Simulation summary

## HgGa4P4Se (R3m, #160)
PET-MAD-S 1.6 (machine-learned potential) results
E_form: -0.45 eV per atom

## hafnium tungsten oxide (HfWO4) (Cmmm, #65)
RPA@r2SCAN results
E_form: -2.63 eV per atom

## Hg5MnSe2Te4 (P3m1)
HSE06 results
remark: not the ground state; doubtful: it includes the strain energy of another functional's geometry
E_form: -0.35 eV per atom

## 2H-ScCuO2
r2SCAN+D3(BJ)-ATM results
E_form: -2.61 eV per atom

## tantalum nickel silicide (TaNiSi) (C2/m, #12)
HSE06 results
E_form: -0.66 eV per atom

## Sr2GeI6 (R-3m)
r2SCAN+rVV10 results
remark: doubtful: it includes the strain energy of another functional's geometry
E_form: -1.62 eV per atom

## Lu4NO3 (Pm-3m, #221)
OFR2 results
E_form: -2.63 eV per atom

## ordered AgInZrTe0.5Se2.5 (Pm, #6)
AM05 results
remark: doubtful: it includes the strain energy of another functional's geometry
E_form: -0.72 eV per atom

## Pt3STe5 (R3, #146)
SCAN+rVV10 results
E_form: -0.51 eV per atom

## NaGeO6I (P312, #149)
PBEsol+D3(BJ) results
E_form: -1.24 eV per atom

## niobium nickel germanide (NbNiGe) (P63mc, #186)
LDA results
E_form: -0.48 eV per atom

## silver copper silicide (AgCuSi) (F-43m, #216)
LDA results
E_form: 0.17 eV per atom